Computed values

| formula | space group | system | functional | remark | result | observed |
|---|---|---|---|---|---|---|
| Ga3Bi | P63/mmc | (10-10) surface, 5.7 Å film | GGA-PBEsol | doubtful | electronic DOS in a window of about ±0.2 eV centered on the Fermi energy 0.420 states/eV per atom | - |
| SeTa2 | P4/nmm, No. 129 | - | MS-PBEl | - | electronic DOS in a window of about ±0.4 eV centered on the Fermi energy 0.572 states/eV per atom | - |
| (0001)-oriented Cu3Pd3Pt surface | R-3, No. 148 | 8.7 Å thin film | GGA-PBEsol | - | specific surface energy 1.72 J/m^2 | - |
| PRh3Y | I4mm, No. 107 | neutral Y vacancy, 25 atoms per supercell | r2SCAN+rVV10+SOC | - | electronic DOS in a window of about ±0.4 eV centered on the Fermi energy 0.703 states/eV per atom | - |
| AgAu2BiCa4 | R-3m, No. 166 | - | vdW-DF-cx | - | volume per atom 25.2 A^3/atom | - |
| Cs2PtF6 | Fm-3m | (110) surface, 9.5 Å film | vdW-DF-C09 | - | calculated band gap 2.40 eV | - |
| (010)-oriented Bi2MgO4 surface | C2/m, No. 12 | 8.4 Å thin film | TASK | - | E_vac − E_VBM 5.21 eV | - |
| Co3In2O8 | C2/m, No. 12 | - | r2SCAN+rVV10 | - | volume per atom 10.3 A^3/atom | - |
| Mg2Nb2O7 | C2/m | (010) surface, 4.4 Å film | r2SCAN+rVV10 | - | electron affinity 2.61 eV | - |
| Al8CaCu2Pt2Sr3 | Cm, No. 8 | - | r²SCAN | - | electronic DOS in a window of about ±0.4 eV centered on the Fermi energy 0.400 states/eV per atom; mixing enthalpy with respect to Amm2 Sr2PtCuAl4 and Amm2 Ca2PtCuAl4 6.645 meV atom⁻¹ | - |
| HgIr2La2Rh | C2/m, No. 12 | - | OFR2 | doubtful: it includes the strain energy of another functional's geometry | formation energy from the elements -0.55 eV/atom | - |
| (10-10)-oriented Ag3MgZn3 surface | P6_3/m, No. 176 | 13.0 Å thin film | HSE | doubtful: it includes the strain energy of another functional's geometry | specific surface energy 0.96 J/m^2 | - |
| (110)-oriented Co5Si surface | P4/mmm, No. 123 | 7.3 Å thin film | HISS | doubtful: it includes the strain energy of another functional's geometry | specific surface energy 0.85 J/m^2 | - |
| MoN | P3m1, No. 156 | Ge-for-Mo substitution, site fraction 1/18 | r²SCAN | - | a 2.868 Å; c lattice constant 2.860 Å; average distance from the impurity site to the 6 nearest atoms 2.308 Å; change in average atomic volume 1.104 % | - |
| B2CaInO6 | R-3, No. 148 | Ga-for-In substitution, site fraction 1/4 | MS0 | doubtful: it includes the strain energy of another functional's geometry | substitution energy -0.12 eV | - |
| AgIn2PSe2 | I-4m2, No. 119 | Bi-for-Se substitution, site fraction 1/10 | HSE | - | calculated largest gap near E_F 0.515 eV; calculated HOMO-LUMO energy gap ΔE_HL 0.515 eV; total spin moment per cell 1 μB; largest single-site spin moment (m_max) 0.316 μB | - |
| SrPtH4 | Immm | (001) surface, 14.0 Å film | HSEsol | - | electron affinity 4.03 eV | - |
| BiGaO2S | P4mm, No. 99 | As-for-S substitution, site fraction 1/6 | HSE | doubtful: it includes the strain energy of another functional's geometry | substitution energy 2.57 eV | - |
| SSe7Zn8 | R3m, No. 160 | neutral Zn self-interstitial, 48 atoms per supercell | HSE | - | calculated largest gap near E_F 1.473 eV; calculated HOMO-LUMO energy gap ΔE_HL 0.963 eV | - |
| MgCu4P2 | P42/mnm | - | MACE-MPA-0 (machine-learned potential) | - | volume per atom 13.8 A^3/atom | - |
| (110)-oriented AlAu2Ti surface | Fm-3m, No. 225 | 9.0 Å thin film | r²SCAN | - | specific surface energy 1.35 J/m^2 | - |
| NbRu5 | Cmmm, No. 65 | - | GGA-PBEsol | without LO-TO splitting | highest optical phonon frequency at Γ 239 cm-1 | - |
| (001)-oriented Ag2O3S surface | P2_1/c, No. 14 | 9.4 Å thin film | HSE12 | - | calculated band gap 4.21 eV | bulk Ag2O3S (P21/c): optical gap = 3.31 eV (powder, UV-vis diffuse reflectance) |
| Mn4Al4Si3Ge | I4mm | - | GGA-PBEsol | - | volume per atom 13.8 A^3/atom | - |
| AlPd3 | P4/mbm, No. 127 | Si-for-Al substitution, site fraction 1/8 | HISS | - | electronic DOS in a window of about ±0.4 eV centered on the Fermi energy 0.263 states/eV per atom | - |
| (10-10)-oriented AgGaSc surface | P-62m, No. 189 | 12.8 Å thin film | r²SCAN | - | E_vac − E_F 3.94 eV | - |
| Au5CuSn4 | - | (110)-cut slab, t ≈ 12 Å, outermost Sn atoms replaced with Si | r²SCAN | - | E_vac − E_F 4.56 eV | - |
| (110)-oriented AuCa5Zn4 surface | P4/mmm, No. 123 | 10.2 Å thin film | r2SCAN+D3(BJ)-ATM | - | specific surface energy 0.84 J/m^2 | - |
| Ag4BiMg4Sb3 | I4mm, No. 107 | - | OFR2 | doubtful: it includes the strain energy of another functional's geometry | formation energy from the elements -0.18 eV/atom | - |
| Ag2Ba2Mg | P4/mbm, No. 127 | - | HSE | - | electronic DOS in a window of about ±0.4 eV centered on the Fermi energy 0.634 states/eV per atom | - |
| NbRh2Al | P4/mmm | - | r²SCAN | - | a 2.888 Å; c lattice constant 6.925 Å; calculated density 9.367 g/cm³; mean nearest-neighbor separation 2.623 Å; shortest interatomic distance 2.566 Å | - |
| RuSiU | Pnma, No. 62 | Lu-for-U substitution, site fraction 1/8 | GGA-PBEsol | doubtful: the cells may be in different spin or electronic states, so their differences needn't come from the stated change | electronic DOS in a window of about ±0.4 eV centered on the Fermi energy 1.356 states/eV per atom | - |